DFT (LDA) predicts that rhombohedral HgZnSSe (space group R3m) has a ΔEf of -0.47 eV per atom.
DFT (PBEsol) predicts that monoclinic BeAlSiPN2 (space group Cc) has a K0 of 162 GPa.
DFT (r2SCAN) predicts that γ-MoC (+1% (0001) biaxial strain) has a strain along the (0001) plane normal of -0.386 %.
r2SCAN+rVV10+SOC gives PdIn2 (space group I4/mcm) (+1.6% biaxial strain in the (100) plane, other dimensions held) (remark: doubtful) a DOS within ~0.2 eV of EF of 0.365 states/eV per atom.
HSEsol predicts that Zr2Ti2Se7S (space group Cm) has a calculated E_gap of 0.38 eV.
DFT (PBEsol) predicts that AuAg2In (space group I-4m2) has a DOS within ~0.2 eV of EF of 0.295 states/eV per atom, an average vF of 12.39 10⁵ m/s, a G_VRH of 25.40 GPa, a modulus of elasticity (Hill average) of 71.02 GPa, a single-crystal elastic constant C11 of 136.2 GPa and a single-crystal elastic constant C12 of 99.12 GPa.
DFT (PBEsol) gives Si4SeS5O2 (space group P1) a mean atomic volume of 20.6 A^3/atom.
DFT (PBEsol) predicts that tetragonal LaNbGe (space group P4/nmm) has a resistivity–mean free path product in the basal plane of 19.20 10⁻¹⁶ Ω m², a ρλ along the c-axis of 30.73 10⁻¹⁶ Ω m² and a Poisson's ratio νH in the Hill approximation of 0.396.
DFT (PBEsol) predicts that orthorhombic Ga2S3 (space group Imm2) (+0.5% (001) biaxial strain) has a strain energy per atom of 0.154 meV per atom and an average in-plane stress (tensile positive) of 0.382 GPa.
PET-OMat-S (machine-learned potential) predicts that cubic Zr6Sn2O (space group Fm-3m) has a mean atomic volume of 20.2 A^3/atom.
LAK predicts that BaCaIrAgN (space group Imma) has a DOS within ~0.4 eV of EF of 0.368 states/eV per atom.
EAM (force field) gives cubic AuNi3 (space group Pm-3m) a G_VRH of 49.67 GPa, a modulus of elasticity (Hill average) of 133.8 GPa, a single-crystal elastic constant C11 of 182.9 GPa, a single-crystal elastic constant C12 of 127.2 GPa, a single-crystal elastic constant C44 of 73.12 GPa and a Poisson's ratio νH in the Hill approximation of 0.347.
SevenNet-0 (machine-learned potential) gives Nb3Ru4Ir (space group I4/mmm) a mean atomic volume of 15.6 A^3/atom.
As measured, K2H6PbO6 (R-3) has a = 6.621, c = 12.975 Å (diffraction). DFT (r2SCAN) gives rhombohedral K2H6PbO6 (space group R-3) a unit-cell parameter a of 6.647 Å, a lattice parameter c of 12.82 Å, a calculated density of 3.935 g/cm3 and an average nearest-neighbor distance of 1.295 Å.
r2SCAN+SOC predicts that tetragonal Zr2Cu2Ag2InAl (space group P-4m2) has a mean atomic volume of 17.2 A^3/atom.
DFT (r2SCAN) gives rhombohedral InBiTe2 (space group R3m) a Debye temperature ΘD from the average sound velocity of 130.1 K.
MACE-MPA-0 (machine-learned potential) gives orthorhombic CoFeB2 (space group Amm2) a G_VRH of 150.7 GPa, a modulus of elasticity (Hill average) of 375.1 GPa, a Poisson's ratio νH in the Hill approximation of 0.245, a longitudinal sound speed in the polycrystalline material of 7.840 km s⁻¹, a speed of sound (shear waves, polycrystal) of 4.557 km s⁻¹ and a Debye temperature ΘD from the average sound velocity of 758.9 K.
PET-OMAD-S (machine-learned potential) gives MgZn2S2Te (space group Imm2) (-2.4% uniaxial strain along [100]) a strain energy per atom of 3.174 meV per atom and a σ (uniaxial, tension positive) of -1.856 GPa.
DFT (r2SCAN) gives tetragonal BeZnGe2N4 (space group I-4) (at 4.5 GPa) a volume change of -2.165 %.
hybrid DFT (HSE06) gives rhombohedral Ca2AuN (space group R-3m) a calculated E_gap of 1.36 eV.
DFT (LDA) predicts that rhombohedral MgSe2 (space group R-3m) (+3.6% (0001) biaxial strain) has a DOS within ~0.2 eV of EF of 0.087 states/eV per atom, a strain energy per atom of 16.78 meV per atom and an average in-plane stress (tensile positive) of 2.877 GPa.
PET-MAD-S 1.6 (machine-learned potential) gives CdHg2TeSSe (space group P21) a mean atomic volume of 30.0 A^3/atom.
GFN1-xTB (tight binding) predicts that cubic Ni3Si (space group Pm-3m) (sheared by +4.5% between the [110] and [001] axes) has a lowest zone-centre optic mode frequency (negative when imaginary) of -77.94 cm^-1.
hybrid DFT (HSE06) gives orthorhombic Na2ZnSiS2Se2 (space group Fmm2) (+1.2% (010) biaxial strain) a calculated smallest valence-to-conduction band gap at the same k-point of 2.571 eV.